Formula & Space group & System & Theory & Remark & Minimum optical phonon frequency ω_min at the Γ point (imaginary modes negative) [cm^-1] \\
\hline
Hg₆S₂SeTe₃ & P3m1, trigonal & - & Stillinger-Weber (force field) & - & 20.53 \\
Sc₅In₃ & Cmmm, orthorhombic & - & PBEsol & - & 26.66 \\
LuNi7O12 & Im-3 & - & CHGNet 0.3.0 (machine-learned potential) & - & -68.85 \\
TaWCo₃Ni₃ & Amm2, orthorhombic & - & PET-OMat-S (machine-learned potential) & - & 96.26 \\
Hf3SSe5 & P31m & - & rev-vdW-DF2 & - & 54.82 \\
V₂CTe & P6₃/mmc, hexagonal & - & PBEsol & - & 63.19 \\
CS₂ & P4₂/mnm, tetragonal & 6 GPa & LDA & - & 97.94 \\
CeSn & I41/amd & - & MACE-MPA-0 (machine-learned potential) & - & 38.55 \\
Hf₆AlGaN & P3m1, trigonal & - & PBEsol & - & 49.03 \\
CoPt3Ni12 & P4/mmm & - & EAM (force field) & - & 62.78 \\
CoPt4 & I4/mmm & - & EAM (force field) & - & 66.36 \\
In₅Ga₂As₇ & R3m, rhombohedral & - & MACE-MPA-0 (machine-learned potential) & - & 24.42 \\
La₂Pd₄As₃Sb & P4̄m2, tetragonal & - & PBEsol & - & 29.93 \\
Cu₈GaGe₂ & Immm, orthorhombic & - & PBEsol & - & 62.79 \\
Ti₅Cu₆Al & Immm, orthorhombic & - & PBEsol & - & 50.62 \\
Fe₃As & Pm3̄m, cubic & - & SOGGA & - & 140.0 \\
MnPt₅Zn₄ & P4/mmm, tetragonal & - & PBEsol & - & 44.34 \\
MoCo₄Ga₃ & I4/mmm, tetragonal & - & PET-OMat-S (machine-learned potential) & - & 132.8 \\
Fe₃GaIn₂ & P4/mmm, tetragonal & - & MACE-MPA-0 (machine-learned potential) & - & 84.23 \\
In₃PAsSb & P3m1, trigonal & - & PET-OMAD-S+D3(BJ) (machine-learned potential) & - & 13.36 \\
PtCu₆ & R3̄, rhombohedral & - & EAM (force field) & - & 112.5 \\
Sr₂PdPt₅Al₄ & Cmmm, orthorhombic & - & PBEsol & - & 44.34 \\
MoRuCo & P21/m & - & MACE-MPA-0 (machine-learned potential) & - & 109.3 \\
YTiMoIr2 & I-4m2 & - & PBEsol & - & 112.7 \\
Co₄CuIn & F4̄3m, cubic & - & MACE-MPA-0 (machine-learned potential) & - & 88.74 \\
CoNi₂Pd₂Cu₃ & P4mm, tetragonal & - & PET-OMat-S (machine-learned potential) & - & 117.4 \\
CdHgSTe & P3m1, trigonal & (112̄0) biaxial strain, ε = +1.5% & LDA & - & 25.77 \\
CH4N2O & P21212 & at 0.5 GPa & PET-MAD-S 1.6+D3(BJ) (machine-learned potential) & doubtful: it relaxed to a cell whose proportions differ from the given one's by over 8% & 71.34 \\
ZrMnIrGe & F-43m & - & MACE-MPA-0+D3(BJ) (machine-learned potential) & - & 135.4 \\
C₈H₆Se₂ & P2₁/c, monoclinic & - & rVV10 & - & 32.07 \\
Sc₂FeCo₃ & R3̄m, rhombohedral & - & LDA & doubtful & 160.8 \\
Ga₄SeTe₅ & Imm2, orthorhombic & - & SevenNet-l3i5 (machine-learned potential) & - & -98.88 \\